First-principles data

Tantalum replacing aluminum (Ta_{Al}) in ordered Ga0.125Al0.875N in Cm, No. 8 (ordered alloy, Wyckoff position 4b, coordinated by 4 N at an average distance of 1.89 Å) was studied in r²SCAN, where its net atomic charge of Ta from Bader analysis, defect charge state +2 equals 2.56 e, its net atomic charge of Ta from Bader analysis, defect charge state +1 equals 2.20 e and its net atomic charge of Ta from Bader analysis, defect charge state 0 equals 1.81 e.